First-principles data

KScSe2 (space group R-3m), (11-20) surface, 5.9 Å film; DFT-r2SCAN; electron affinity (EA): 2.97 eV
monoclinic BaIS(010) slab (space group C2/m), 9.5 Å film; HSEsol+SOC; electron affinity (EA): 2.57 eV
orthorhombic ordered Mg0.5Hg0.5S(100) slab (space group Pna2_1), 3.5 Å film; vdW-DF2; electron affinity (EA): 3.56 eV
Cs2InBiI6 (space group R-3), (10-10) surface, 10.2 Å film; DFT-r2SCAN; electron affinity (EA): 4.04 eV